Computed values

initially clean GaAs(110) with 6.7 adsorbed HF molecules per nm², surface area of 1.35 nm² per cell
functional: r2SCAN+rVV10
remark: from a provisional projection
pre-modification mean ICOHP of the back bonds to As that survive, at surface Ga that becomes bonded to 1 added F: -5.45 eV
ICOHP_avg,after of retained Ga–As back bonds for surface Ga coordinated by 1 added F: -5.10 eV